First-principles data

Ag2CaGe (Cmc21, orthorhombic) / r2SCAN meta-GGA / colour CIELAB (L*) 79 / colour CIELAB (a*) 1 / colour CIELAB (b*) -2 / colour CIELAB (C*) 2
YCoRh2B (P4/mmm) / r2SCAN meta-GGA / colour CIELAB (L*) 81 / colour CIELAB (a*) -4 / colour CIELAB (b*) 2 / colour CIELAB (C*) 4
AuPd7As2 (I4/mmm, tetragonal) / r2SCAN meta-GGA / colour CIELAB (L*) 77 / colour CIELAB (a*) 2 / colour CIELAB (b*) 0.00 / colour CIELAB (C*) 2
Sc6Ge2BiSe3 (C2/m, monoclinic) / r2SCAN meta-GGA / colour CIELAB (L*) 70 / colour CIELAB (a*) 2 / colour CIELAB (b*) 1 / colour CIELAB (C*) 3
Co5Mn3 (Cmmm, orthorhombic) / r2SCAN meta-GGA / colour CIELAB (L*) 78 / colour CIELAB (a*) 8 / colour CIELAB (b*) 3 / colour CIELAB (C*) 8
AuPt2Sc2 (P4/mbm, tetragonal) / r2SCAN meta-GGA / colour CIELAB (L*) 76 / colour CIELAB (a*) 2 / colour CIELAB (b*) 4 / colour CIELAB (C*) 5
Rh4Ir5 (I4/mmm) / r2SCAN meta-GGA / colour CIELAB (L*) 91 / colour CIELAB (a*) -1 / colour CIELAB (b*) 1 / colour CIELAB (C*) 1
TaTc (Pm-3m) / r2SCAN meta-GGA / colour CIELAB (L*) 83 / colour CIELAB (a*) -3 / colour CIELAB (b*) 4 / colour CIELAB (C*) 6
Sc6RhSe2 (P-62m) / r2SCAN meta-GGA / colour CIELAB (L*) 76 / colour CIELAB (a*) 1 / colour CIELAB (b*) 14 / colour CIELAB (C*) 14
Pt6IrRh5 (Immm, orthorhombic) / r2SCAN meta-GGA / colour CIELAB (L*) 91 / colour CIELAB (a*) 0.00 / colour CIELAB (b*) 2 / colour CIELAB (C*) 2
AgIrMg2 (P4/mmm, tetragonal) / r2SCAN meta-GGA / colour CIELAB (L*) 82 / colour CIELAB (a*) 2 / colour CIELAB (b*) 7 / colour CIELAB (C*) 7
ZnFeGe (Pmmm, orthorhombic) / r2SCAN meta-GGA / colour CIELAB (L*) 78 / colour CIELAB (a*) -2 / colour CIELAB (b*) -4 / colour CIELAB (C*) 5
In3Lu (Pm-3m, cubic) / r2SCAN meta-GGA / colour CIELAB (L*) 89 / colour CIELAB (a*) -1 / colour CIELAB (b*) 3 / colour CIELAB (C*) 3
ZnPt3Mg2 (P-3m1, trigonal) / r2SCAN meta-GGA / colour CIELAB (L*) 82 / colour CIELAB (a*) 2 / colour CIELAB (b*) 6 / colour CIELAB (C*) 6
GaAu6Ag5 (Cmmm, orthorhombic) / r2SCAN meta-GGA / colour CIELAB (L*) 90 / colour CIELAB (a*) 1 / colour CIELAB (b*) 21 / colour CIELAB (C*) 21
Ga3MoTi4 (I4/mmm, tetragonal) / r2SCAN meta-GGA / colour CIELAB (L*) 78 / colour CIELAB (a*) 3 / colour CIELAB (b*) 0.00 / colour CIELAB (C*) 3